## triclinic Au2P2TeSe3 (P1)
r2SCAN+D3(BJ) results
computed energy gap: 0.0 eV

## rhombohedral SrVF6 (R-3m), +2% biaxial strain in the (11-20) plane, other dimensions held
revTPSS results
net spin moment: 0.1 Bohr magnetons per atom

## rhombohedral InGa2Te2 (R3m)
LDA results
computed energy gap: 0.0 eV

## cubic FrCsAgScCl6 (F-43m)
N12-SX results
computed min. direct gap: 4.765 eV

## CuAg3 (P-6m2)
r²SCAN results
e-ph resistivity at 300 K (I ∥ ab): 4.203 μΩ·cm
c-axis ρe-ph at 300 K: 4.522 μΩ·cm
λe-ph: 0.306
average distance an electron travels between collisions at 300 K: 20.56 nm

## tetragonal MnFeZn4 (P4/mmm), +1.6% uniaxial strain along [100], other dimensions held
PBEsol+DMFT results
computed energy gap: 0.0 eV

## tetragonal CoNi2Ge3 (P4/mmm)
r²SCAN results
net spin moment: 0.2 Bohr magnetons per atom

## rhombohedral Sc3Bi2 (R-3m)
GGA-PBEsol results
lowest q = 0 optical phonon frequency ν_opt (minus sign if imaginary): 42.91 cm-1

## tetragonal Sc3RuAg2 (P4/mmm), on the lattice of Sc3RuPt2
r²SCAN results
e-ph resistivity at 300 K (I ∥ ab): 13.01 μΩ·cm
c-axis ρe-ph at 300 K: 9.439 μΩ·cm
λe-ph: 0.259
average distance an electron travels between collisions at 300 K: 8.914 nm

## orthorhombic TiPtSi (Pnma)
r²SCAN results
polycrystalline shear modulus in the Voigt-Reuss-Hill approximation: 104.6 GPa
VRH Young's modulus: 268.0 GPa
Hill-averaged Poisson ratio: 0.281
polycrystalline longitudinal elastic wave velocity vl: 5.818 km/s
transverse acoustic velocity vT in polycrystalline form: 3.209 km/s
elastic Debye temperature θD: 433.9 K

## trigonal W2RhCuAl8 (P312)
GGA-PBEsol results
bulk resistivity at room temperature: 93 μΩ·cm

## hexagonal Zr3Ir2PdAl3 (P-62m)
HSEsol results
DOS near EF (about ±0.2 eV): 0.373 states/eV per atom

## orthorhombic W4MoC5 (Amm2)
HSE results
computed energy gap: 0.0 eV

## tetragonal YRu2P2 (I4/mmm), +3.38% shear strain between [100] and [001]
AM05 results
DOS near EF (about ±0.2 eV): 0.382 states/eV per atom

## LaYAgAl (P4mm), on the lattice of LaYAgZn
r²SCAN results
computed energy gap: 0.0 eV

## tetragonal MgAg2SnTe4 (I-4), -2.4% uniaxial strain along [100]
GGA-PBEsol results
energy relative to the unstrained structure: 1.253 meV atom⁻¹
axial stress under uniaxial loading (tensile positive): -0.496 GPa

## hexagonal ZnMg3 (P-6m2)
HISS results
lowest q = 0 optical phonon frequency ν_opt (minus sign if imaginary): 85.26 cm-1

## Ag2In3 (P-3m1)
AM05 results
DOS near EF (about ±0.2 eV): 0.398 states/eV per atom

## rhombohedral zinc hexafluorostannate (ZnSnF6) (R-3), +1.5% biaxial strain in the (0001) plane
HSE results
computed min. direct gap: 6.342 eV

## rhombohedral BaAu2In (R-3m)
r²SCAN results
e-ph resistivity at 300 K (I ∥ ab): 19.45 μΩ·cm
c-axis ρe-ph at 300 K: 125.7 μΩ·cm
λe-ph: 0.691
average distance an electron travels between collisions at 300 K: 5.821 nm

## trigonal Y3PtZn2 (P-3m1)
GGA-PBEsol results
lowest q = 0 optical phonon frequency ν_opt (minus sign if imaginary): 51.98 cm-1
e-ph resistivity at 300 K (I ∥ ab): 41.88 μΩ·cm
c-axis ρe-ph at 300 K: 58.78 μΩ·cm
λe-ph: 0.472
average distance an electron travels between collisions at 300 K: 4.089 nm

## tetragonal In2PdNi (P4/mmm)
HSEsol results
lowest q = 0 optical phonon frequency ν_opt (minus sign if imaginary): 58.78 cm-1

## trigonal HfNb2C2N (P3m1)
HSE results
DOS near EF (about ±0.2 eV): 0.263 states/eV per atom

## monoclinic CsK4H5 (C2/m), -1.5% biaxial strain in the (001) plane, other dimensions held
r²SCAN results
remark: without LO-TO splitting
highest-frequency Γ mode without LO–TO splitting: 782 cm-1

## trigonal Sn3S5Se (P31m), +0.75% biaxial strain in the (0001) plane
PET-OMAD-S+D3(BJ) (machine-learned potential) results
mean atomic volume: 22 Å³/atom

## rhombohedral Ga4AlP2Bi3 (R3m)
SevenNet-0 (machine-learned potential) results
mean atomic volume: 28 Å³/atom

## tetragonal BaGa4 (I4/mmm)
GGA-PBEsol results
DOS near EF (about ±0.2 eV): 0.269 states/eV per atom
Drude ħω_p (rms average over x, y and z): 4.823 eV
basal-plane Drude plasma energy ħω_p: 5.249 eV
c-axis Drude plasma frequency: 3.832 eV
product of resistivity and electron mean free path, averaged over directions: 18.15 10⁻¹⁶ Ω m²
resistivity–mean free path product in the basal plane: 15.53 10⁻¹⁶ Ω m²

## MgCd3SeTe3 (P3m1), +0.75% uniaxial strain along [11-20]
HSEsol results
computed energy gap: 1.3 eV

## tetragonal Ga4AsPSb2 (I-4)
r²SCAN results
remark: without LO-TO splitting
highest-frequency Γ mode without LO–TO splitting: 341 cm-1

## tetragonal BeOsSi (I4mm)
r²SCAN results
mean atomic volume: 11 Å³/atom

## monoclinic Sc3SbS3 (Cm)
HSE results
mean atomic volume: 32 Å³/atom

## monoclinic RbKO2 (C2/c), +1.5% uniaxial strain along [001]
HSE results
mean atomic volume: 21 Å³/atom